Calculated properties

Calculations on the first transition state in the aqueous cleavage of the Si-O bond of Si(CH2OH)(OH)2-OSiH3 (a cluster model of a low-k film or a silane's monolayer) by HF with H3O⁺ (3 further explicit waters, etchant at 1 mol/L, its parts already together, associative path; at this point: Si-F forms and H transfer) with B3LYP-D4/C-PCM yield a Si-O distance (bond to the leaving group) of 1.672 Å, a magnitude of the imaginary frequency of 150 cm-1, a Si-F distance (forming bond) of 2.207 Å and an angle between the forming bond and the bond to the leaving group of 179 degrees.

Calculations on transition state no. 3 for Si-O bond cleavage of the SiO$_{2}$ cluster model SiF$_{3}$-OSi(OH)$_{3}$ by aqueous H$_{3}$O⁺-assisted acid hydrolysis (1 further explicit water, etchant at 1 mol/L, associative path; at this point: Si-O breaks) with B3LYP-D4/C-PCM yield a Si-O distance (bond to the leaving group) of 2.146 Å and a magnitude of the imaginary frequency of 97 cm-1.